First-principles data

Ti8Ir3Cu5 (space group No. 99) | HSE06 | near-Fermi-level density of states (DOS, window half-width ≈ 0.4 eV): 0.551 states/eV per atom
Cs2Zn2SbP (space group No. 187) | PBEsol (remark: without LO-TO splitting) | highest-frequency Γ mode without LO–TO splitting: 243 cm^-1